First-principles data

Formula  Symmetry  Method  Bulk modulus [GPa]
triclinic Hf3MoO9  P-1, triclinic  DFT (r2SCAN)  133
FeCu  Cmme  DFT (r2SCAN)  162
rhombohedral La3BiO6  R-3, rhombohedral  r2SCAN+rVV10  123
monoclinic Co2Ni3Pt9  P2/m, monoclinic  DFT (r2SCAN)  231
cubic K4YSb3Te8  P4332, cubic  r2SCAN+rVV10  33
tetragonal HfZnSi  I4/mmm, tetragonal  DFT (LDA)  143
trigonal In6Zr9N13  P-3m1, trigonal  DFT (r2SCAN)  118
monoclinic Rh2IrS4  C2/m, monoclinic  r2SCAN+rVV10  174
hexagonal PdBi  P63/mmc, hexagonal  DFT (r2SCAN)  100
SrBi6O4(PO4)4  P-1  DFT (r2SCAN)  68
BiGaHf2Ti4O16  P2  r2SCAN+rVV10  178
Sr3Cd2As2Se2  R-3m  r2SCAN+rVV10  51
Zn5S3F4  C2221  r2SCAN+rVV10  93
orthorhombic Sr2La2Sc2O7S  Cmmm, orthorhombic  DFT (r2SCAN)  106
triclinic Ba9Sn11O30  P1, triclinic  DFT (r2SCAN)  153
rhombohedral ordered Mg0.5Zn0.5SiO3  R3, rhombohedral  DFT (r2SCAN)  211
monoclinic ZnB2O4  Pc, monoclinic  r2SCAN+rVV10  190
BiSbSiO5  P21  DFT (r2SCAN)  23
triclinic Mn2TiSi4O12  P-1, triclinic  r2SCAN+U+rVV10  80
monoclinic PbMg4Zn14Sn3Te2O32  C2, monoclinic  DFT (r2SCAN)  154
monoclinic LiTaSiO5  P21/c, monoclinic  DFT (r2SCAN)  135
monoclinic TeSe2  C2, monoclinic  r2SCAN+rVV10  22
tetragonal Cs2Mg2RhSb3O12  P-4, tetragonal  DFT (PBEsol)  68
monoclinic K2(NO2)(NO3)  P21/m, monoclinic  DFT (r2SCAN)  18
monoclinic NiAu26HgTl14As4P24  Pm, monoclinic  DFT (r2SCAN)  74
tetragonal ThScAl  I4/mmm, tetragonal  DFT (r2SCAN)  66
Ti3O  P-31c  DFT (r2SCAN)  166
monoclinic AcRh2Si2  P21/c, monoclinic  DFT (r2SCAN)  131
tetragonal TiVGa6  P4/mmm, tetragonal  r2SCAN+rVV10  125
triclinic Ba2B2O5  P-1, triclinic  DFT (PBEsol)  51
orthorhombic KNO3  Pmmn, orthorhombic  r2SCAN+rVV10  31
NiAs-type NbS  P63/mmc  DFT (r2SCAN)  187